Calculated properties

We ran r²SCAN on BaSiS3 [C2/m, #12] and found that its CBM effective mass is 0.74 mₑ.
When Mg2LaTaO6 [R-3, #148] is calculated with r²SCAN+rVV10 (remark: doubtful), the CBM effective mass is 1.20 mₑ.
We ran PBEsol on InBiV2O8 [I-4, #82] and found that its CBM effective mass is 1.26 mₑ.
We ran r²SCAN+D3(BJ) on BiSb3P4Te4 [P1] (remark: doubtful) and found that its CBM effective mass is 0.44 mₑ.